Q: What does ωB97M-V//r²SCAN+rVV10 give for the reaction Mo(C6H6)(C6H6·H)* + H2 → MoH(C6H6)* + C6H6·H2 on amorphous SiO2 with 4.1 OH per nm², carrying the product of O-H* + Mo(C6H6)2 → O-Mo(C6H6)(C6H6·H)* (1.45 nm² cell) (remark: not checked against measurements; a lower path may exist; one patch of a glass that a learned potential made; the precursor's own reaction is doubtful; the saddle covers only part of the step; the slab has a lower form)?
A: The activation barrier (from the adsorbed state) is 1.00 eV and the transition-state energy (relative to the separated reactants) is 0.89 eV.

Q: What does HSE06 on r²SCAN geometries give for a Ga atom (bonded to 5 O; 2.40 Å from the defect) at interstitial H (charge -1; as a hydroxyl; nearest metals Ga at 2.4 Å, Ga at 2.5 Å, Zn at 2.5 Å, Ga at 2.7 Å and Ga at 2.9 Å) in amorphous Ga-Zn oxide (Ga:Zn = 1:1) (remark: such values missed their lab check; a learned potential made the glass; metals trap two of the electrons, and in HSE06 such forms are almost never as stable as charge +1; includes a lasting rearrangement of the glass)?
A: The quadrupole coupling C_Q of ⁷¹Ga is -11.0 MHz.